Calculated properties

According to HISS, O on N's site next to a vacancy of N in beta-Si3N4 in P63/m (on the N site with 3 Si neighbours at a mean 1.73 Å and the N site with 3 Si neighbours at a mean 1.74 Å, net spin 0 μB at charge 0 and 1 μB at charge -1, in a metastable form at charge -1) (remark: from an extrapolated curve; such barriers missed their lab check, and real ones can be far lower) has a classical activation energy for electron capture at charge 0, from the CC diagram of 0.08 eV.